DFT results

At the r2SCAN meta-GGA level, tetragonal CoGeLaN (No. 129) shows a theoretical band gap of 0.00 eV.
According to HSE12s+SOC, tetragonal TaV$_{7}$ (No. 139) (+4.5% shear strain between [001] and [100]) has a theoretical band gap of 0.00 eV.
According to r2SCAN meta-GGA, NbW2MoS8 (P3m1) (-1.2% uniaxial strain along [1-100]) has a theoretical band gap of 0.00 eV.
According to HSE06 hybrid DFT, orthorhombic Al$_{4}$As$_{4}$GaSb (No. 44) (-1.5% biaxial strain in the (001) plane) has a theoretical band gap of 1.61 eV.
According to WC, orthorhombic Al$_{2}$In$_{3}$P$_{3}$Sb$_{2}$ (No. 44) has a theoretical band gap of 0.38 eV.
According to r2SCANh, In3Al3P4As2 (P3m1) has a theoretical band gap of 1.87 eV.
According to HSE06 hybrid DFT, trigonal NiO$_{4}$Pt (No. 164) has a theoretical band gap of 1.28 eV.
At the evGW0@r2SCAN level, orthorhombic F$_{7}$GaRbSc (No. 38) shows a theoretical band gap of 9.59 eV.
At the HSE06 hybrid DFT level, ZnHgSb (P63mc) shows a theoretical band gap of 0.00 eV.
According to DFT-LDA, Pt6GaSn (Fm-3m) has a theoretical band gap of 0.00 eV.
At the CAM-B3LYP+SOC level, tetragonal CaCr$_{2}$O$_{8}$Sr (No. 119) shows a theoretical band gap of 7.06 eV.
At the r2SCAN meta-GGA level, ZnSi2O5 (C2/c) shows a theoretical band gap of 4.25 eV.
At the r2SCAN0 level, monoclinic AgMgScSe$_{3}$ (No. 8) shows a theoretical band gap of 3.62 eV.
According to DFT (PBEsol), orthorhombic AlIn$_{4}$P$_{4}$Sb (No. 44) (-1.5% biaxial strain in the (001) plane) has a theoretical band gap of 0.23 eV.
At the r2SCAN meta-GGA level, orthorhombic Au$_{6}$GaZn (No. 47) shows a theoretical band gap of 0.00 eV.
At the HSE06 hybrid DFT level, orthorhombic H$_{4}$PtSr (No. 71) shows a theoretical band gap of 2.48 eV.
According to DD-r2SCANH, Mg2GeO4 (I-42d) (-3% biaxial strain in the (001) plane) has a theoretical band gap of 7.04 eV. In experiments on Mg2GeO4 (spinel, Fd-3m), the optical gap is 5.1 eV (film, spectroscopic ellipsometry).
According to HSE06 hybrid DFT, trigonal Ag$_{2}$Co$_{2}$Se$_{6}$Ti (No. 162) has a theoretical band gap of 0.73 eV.
At the r2SCAN-L level, monoclinic AgCuZn$_{4}$ (No. 12) shows a theoretical band gap of 0.00 eV.
According to DFT-LDA, tetragonal Cd$_{3}$Cu$_{4}$Rh (No. 139) has a theoretical band gap of 0.00 eV.
At the r2SCAN meta-GGA level, trigonal Hg$_{2}$Mn$_{2}$SeTe$_{3}$ (No. 156) shows a theoretical band gap of 0.00 eV.
According to vdW-DF-cx, tetragonal Cs$_{2}$F$_{5}$KOSn (No. 107) (-2.4% uniaxial strain along [110], other dimensions held) has a theoretical band gap of 3.08 eV.
According to M06, Ge1 Hg1 Li2 S2 Te2 (C2) has a theoretical band gap of 2.57 eV.
According to r2SCAN meta-GGA, tetragonal Co$_{3}$Mn$_{4}$Pt (No. 123) has a theoretical band gap of 0.00 eV.
According to r2SCAN50, tetragonal O$_{10}$Sn$_{3}$Sr$_{4}$ (No. 139) (+2.4% biaxial strain in the (100) plane) has a theoretical band gap of 6.58 eV.
According to SCAN, LaPt4Ag (F-43m) has a theoretical band gap of 0.00 eV.
At the DFT (PBEsol) level, Co2Ni2Cu3 (Imm2) (-0.5% uniaxial strain along [001]) shows a theoretical band gap of 0.00 eV.
At the TASK level, tetragonal Cs$_{2}$IN$_{3}$ (No. 127) (on the lattice of Cs2N3Br) shows a theoretical band gap of 5.58 eV.
At the rev-vdW-DF2 level, monoclinic C$_{5}$GeSi$_{4}$ (No. 8) (on the lattice of SnSi4C5) shows a theoretical band gap of 1.52 eV.
According to HSE06+D3, triclinic C$_{16}$H$_{8}$N$_{2}$ (No. 2) (at 2 GPa) has a theoretical band gap of 1.95 eV.
At the DFT-LDA level, LiNaAl2Se4 (I-42m) shows a theoretical band gap of 1.62 eV.
At the DFT (PBEsol) level, rhombohedral BeMg$_{4}$S$_{5}$ (No. 160) shows a theoretical band gap of 3.37 eV.